Calculated properties

rev-vdW-DF2 predicts that the reaction SiH3Cl* → SiH2Cl* + H* on Ni/Si-terminated NiSi(111) precovered with 1.9 (Cp) per nm² (1.54 nm² cell) (remark: the surface itself rearranges) has a silicon-hydrogen distance in the activated complex (bond being broken) of 1.95 Å, an abs(ν_imag) at the TS, rigid slab of 436 1/cm, a net Bader charge of the adsorbate at the transition state of -0.21 e and a zero-point energy correction to the forward activation energy of -0.05 eV.
rev-vdW-DF2 predicts that the reaction Si2H6* → SiH3SiH2* + H* on Si-terminated IrSi(011) (axes b < a < c) precovered with 5.1 F per nm² (1.57 nm² cell) has a silicon-hydrogen distance in the activated complex (bond being broken) of 1.65 Å, an abs(ν_imag) at the TS, rigid slab of 79 1/cm, a net Bader charge of the adsorbate at the transition state of 0.31 e and a zero-point energy correction to the forward activation energy of 0.00 eV.
rev-vdW-DF2 gives the decomposition of SiH2I2* into SiHI2* and H* over Si-terminated C54 TiSi2(111) with CH3 preadsorbed at 10.3 × 10¹⁴ cm⁻² (1.36 nm² cell) (remark: the layer has a lower arrangement that the search missed; the surface itself rearranges; counts from the reactant's rearranged layer; may include a further rebuilding of the surface; the barrier may be too low, as DFT didn't follow the whole path) a silicon-hydrogen distance in the activated complex (bond being broken) of 2.43 Å, an abs(ν_imag) at the TS, rigid slab of 12 1/cm, a net Bader charge of the adsorbate at the transition state of -0.91 e and a zero-point energy correction to the forward activation energy of -0.08 eV.
rev-vdW-DF2 gives the cleavage of adsorbed SiHCl3 to adsorbed SiCl3 plus adsorbed H on Ru/Si-terminated CsCl-type RuSi(110) precovered to 16.5 Ru per nm² (0.97 nm² cell) (remark: the program warned about an electronic state; the saddle is mainly another motion than the bond's breaking) a silicon-hydrogen distance in the activated complex (bond being broken) of 1.48 Å, an abs(ν_imag) at the TS, rigid slab of 28 1/cm, a net Bader charge of the adsorbate at the transition state of -0.01 e and a zero-point energy correction to the forward activation energy of -0.01 eV.
rev-vdW-DF2 predicts that H loss from SiH2Cl2* to give SiHCl2* and H* on the Si-terminated (10-12) facet of TaSi2 already carrying 17.7 Ta adatoms per nm² (1.53 nm² cell) (remark: the layer has a lower arrangement that the search missed; the barrier may be far too high, as the path may not begin at the reactant's lowest pose; the saddle is mainly another motion than the bond's breaking; further bonds break past the saddle) has a silicon-hydrogen distance in the activated complex (bond being broken) of 1.49 Å, an abs(ν_imag) at the TS, rigid slab of 128 1/cm, a net Bader charge of the adsorbate at the transition state of -0.22 e and a zero-point energy correction to the forward activation energy of 0.00 eV.
rev-vdW-DF2 predicts that the reaction SiH2I2* → SiHI2* + H* on Si-terminated PtSi(011) (axes b < a < c) precovered with 15.8 Si per nm² (1.58 nm² cell) (remark: the search may have missed a lower arrangement of the layer) has a silicon-hydrogen distance in the activated complex (bond being broken) of 1.68 Å, an abs(ν_imag) at the TS, rigid slab of 190 1/cm, a net Bader charge of the adsorbate at the transition state of -0.34 e and a zero-point energy correction to the forward activation energy of -0.10 eV.